{"formula": "AgAlO2 (silver aluminate)", "sg": "Pna2_1, orthorhombic", "case": "+1.2% shear deformation between [001] and [010]", "expt.": "unstrained AgAlO2 (orthorhombic β, Pna21): band gap 2.95 eV", "xc": "DD-RSH-CAM", "theoretical band gap [eV]": 4.0}
{"formula": "PbPtS", "sg": "Pca2_1, orthorhombic", "xc": "DFT (LDA)", "theoretical band gap [eV]": 0.0}
{"formula": "chalcopyrite copper aluminum diselenide", "case": "ε_biax = -2% in the (100) plane", "expt.": "unstrained CuAlSe2 (chalcopyrite, I-42d): band gap 2.67 eV (298 K)", "xc": "ωB97X", "theoretical band gap [eV]": 6.9}
{"formula": "MgP4 (magnesium tetraphosphide)", "sg": "P2_1/c, monoclinic", "case": "pressurized to 10 GPa", "xc": "revTPSS", "theoretical band gap [eV]": 0.2}
{"formula": "Zn2MgS3", "sg": "Imm2, orthorhombic", "case": "using the MgZn2Se3 cell parameters", "xc": "r²SCAN+D3(BJ)-ATM", "theoretical band gap [eV]": 2.5}
{"formula": "MgO (magnesium oxide)", "sg": "Fm-3m, cubic", "case": "-0.8% uniaxial deformation along [110]", "expt.": "unstrained MgO (Fm-3m): band gap 7.83 eV", "xc": "DFT (r2SCAN)", "theoretical band gap [eV]": 5.7}
{"formula": "In3BN2P2", "sg": "P-4m2", "xc": "hybrid DFT (HSE06)", "theoretical band gap [eV]": 0.0}
{"formula": "IrMnTiHf", "sg": "P4mm, tetragonal", "xc": "hybrid DFT (HSE06)", "theoretical band gap [eV]": 0.0}